AM05+U predicts that a Rh atom occupying a Sc lattice site (8-fold site) in hexagonal Sc5Si3 (space group P6_3/mcm, hexagonal) (1 in 20) has a density of states N(E) averaged over approximately E_F ± 0.4 eV of 0.705 states/eV per atom.
SevenNet-l3i5 (machine-learned potential) predicts that orthorhombic Ni2Co3RuTa2 (space group Cmmm, orthorhombic) has a transverse elastic wave velocity in the polycrystal of 2.197 km s⁻¹ and a Debye temperature Θ_D from the average sound velocity of 316.4 K.